First-principles data

| Compound | System | Functional | Remark | Harmonic vibrational wavenumber ν̃ [cm-1] |
|---|---|---|---|---|
| α-cristobalite SiO2(101) with 2.4 OSiMe3 and 2.4 OH per nm² | band of the rock of CH3 bonded to Si (the highest in wavenumber of 3 such; one mode per cell) at the reacting site after the step O-H* + HfCl4 → O-HfCl3* + HCl, 1.6 nm² cell | rev-vdW-DF2 | such values missed their lab check in r2SCAN+rVV10; one of several forms of this termination; the product may have lower forms | 870 |